Calculated properties

DFT-PBEsol run on Ta4Ru(100) slab in I4/m, 7.2 Å thin film finished: calculated band gap = 0.00 eV
DFT (LDA) run on ZrTaMo2S8 in P-6m2, neutral Mo vacancy, 36-atom cell finished: density of states within about 0.4 eV of the Fermi level = 0.343 states/eV per atom
DFT-HSE06 run on Ga7P6As in Cm, neutral V_P center (site 6 of 6), supercell size: 28 atoms finished: calculated widest gap near the Fermi level = 0.733 eV, calculated gap between filled and empty levels = 0.000 eV
optPBE-vdW run on CaMg2Co9 in R-3m, neutral V_Mg center, supercell size: 36 atoms finished: density of states within about 0.4 eV of the Fermi level = 1.253 states/eV per atom, spin polarisation near the Fermi level = -65.47 %, net spin moment of the cell = 39.67 μB, largest spin moment on one atom = 1.613 μB